Simulation summary

YZn deposited on O-terminated diamond(100)
functional: r²SCAN with HSE06 band edges
remark: this method failed its lab check
electron barrier height: 4.19 eV
hole barrier height: 1.11 eV

Be substituting for Ge or Si at the Si/Si0.75Ge0.25(001) interface, 0.83·10¹⁴ at./cm²
functional: DFT-r2SCAN
remark: the alloy is an ordered stand-in
energy of segregation to the interface from within Si0.75Ge0.25: 0.03 eV
energy of segregation from the silicon interior to the interface: -0.26 eV

CaGe deposited on α-Ga2O3(0001)
functional: DFT-r2SCAN
interface energy: -4.35 J m⁻²

Sn substituting for Si at the WSi2(110)/Si(111) interface, 1.95·10¹⁴ at./cm²
functional: DFT-r2SCAN
remark: an idealized interface; this method failed its lab check
ΔSBH for electrons (doped − undoped): -0.15 eV

a-Al2O3 covered by crystalline Nb3HfN4, with 4.5 interfacial O atoms per nm²
functional: r²SCAN with HSE06 band edges
remark: a learned potential made the glass; doubtful
hole barrier height: 3.27 eV

film of Cmcm InI(010) on 4H SiC(10-10)
functional: r²SCAN+rVV10
work of separation: 1.14 J m⁻²
minimum atom–atom distance between film and substrate: 2.25 Å
interface dipole potential: -0.85 eV

film of Fd-3m Pd13Te3(110) on F-43m AlSb(110)
functional: r²SCAN+rVV10
remark: this method failed a lab check: work of separation
work of separation: 2.19 J m⁻²

RuAl(110)/WO3(001)
functional: r²SCAN+rVV10
interfacial spacing d: 1.17 Å